Calculated properties

* CdGa4As4S (R3m, rhombohedral): r²SCAN refractive indices for light polarised (across c) 3.248, refractive indices for light polarised (along c) 3.148